compound & symmetry & method & absorption of a small sphere in water (400 to 700 nm) [μm²/μm³] & absorption of a small sphere in water (700 to 1350 nm) [μm²/μm³] \\
\hline
Sc2BiSe & R3m & r2SCAN & 16 & 5.1 \\
La2Ga2Al & P4/mbm & r2SCAN & 15 & 4.2 \\
Ca2Ru2SnSi & P4mm & r2SCAN & 16 & 5.9 \\
Sc3Ag3Au2 & P-62m & r2SCAN & 25 & 6.0 \\
SrCu2GaAl & Imm2 & r2SCAN & 22 & 4.9 \\
Pd2InGa & P63/mmc & r2SCAN & 16 & 5.2 \\
Ca3Y3Ni4 & Amm2 & r2SCAN & 19 & 5.3 \\
Pd7InP2 & I4/mmm & r2SCAN & 19 & 4.5 \\
Y4Rh3Si & Pmm2 & r2SCAN & 16 & 4.3 \\
La4AuAsSe2 & P2/m & r²SCAN+rVV10 & 16 & 14 \\
Sc2RuAg & Fm-3m & r2SCAN & 19 & 5.4 \\
Mn6FeSnN2 & P4/mmm & r2SCAN & 16 & 6.2 \\
BaMgZn2Al & I4mm & r2SCAN & 21 & 5.0 \\
HfTiMoNi & F-43m & r2SCAN & 11 & 3.5 \\
In5Se & P4/mmm & r2SCAN & 8.4 & 1.8 \\
LaRh3Sb & Cmcm & r2SCAN & 14 & 5.0 \\